Calculated properties

Compound	Symmetry	System	Method	DOS within ~0.4 eV of E_F [states/eV per atom]
Zr2Hf3N5	C2/m	neutral N interstitial, 30 atoms per supercell	r2SCAN+rVV10	0.252
Si2CGe	R3m	neutral Si on the C site, 28 atoms per supercell	PBE	0.256